Computed values

r2SCAN meta-GGA run on BaSrPd2In2 in P-3m1 finished: ε_2 at 3 eV excluding the intraband (Drude) term = 6.0, ε_2 at 5 eV excluding the intraband (Drude) term = 2.6
r2SCAN meta-GGA run on PdAu2Bi in Pmmn finished: ε_2 at 0.5 eV excluding the intraband (Drude) term = 66, ε_2 at 0.75 eV excluding the intraband (Drude) term = 67, ε_2 at 1 eV excluding the intraband (Drude) term = 55, ε_2 at 1.25 eV excluding the intraband (Drude) term = 47, ε_2 at 1.5 eV excluding the intraband (Drude) term = 33, ε_2 at 2 eV excluding the intraband (Drude) term = 21
r2SCAN meta-GGA run on Mg3Al2 in Cmmm finished: ε_2 at 3 eV excluding the intraband (Drude) term = 5.2, ε_2 at 5 eV excluding the intraband (Drude) term = 1.1
r2SCAN meta-GGA run on Pt5Au in C2/m finished: ε_2 at 3 eV excluding the intraband (Drude) term = 11, ε_2 at 5 eV excluding the intraband (Drude) term = 4.6
r2SCAN meta-GGA run on Heusler Ni2NbGa finished: ε_2 at 3 eV excluding the intraband (Drude) term = 24, ε_2 at 5 eV excluding the intraband (Drude) term = 8.3
r2SCAN meta-GGA run on B2 AuCd in Pm-3m finished: ε_2 at 3 eV excluding the intraband (Drude) term = 3.4, ε_2 at 5 eV excluding the intraband (Drude) term = 2.9
r2SCAN meta-GGA run on LiMgGa4 in P-6m2 finished: ε_2 at 0.5 eV excluding the intraband (Drude) term = 13, ε_2 at 0.75 eV excluding the intraband (Drude) term = 5.7, ε_2 at 1 eV excluding the intraband (Drude) term = 4.4, ε_2 at 1.25 eV excluding the intraband (Drude) term = 20, ε_2 at 1.5 eV excluding the intraband (Drude) term = 21, ε_2 at 2 eV excluding the intraband (Drude) term = 23
r2SCAN meta-GGA run on LaScCu2Si2 in P-3m1 finished: ε_2 at 3 eV excluding the intraband (Drude) term = 10, ε_2 at 5 eV excluding the intraband (Drude) term = 8.2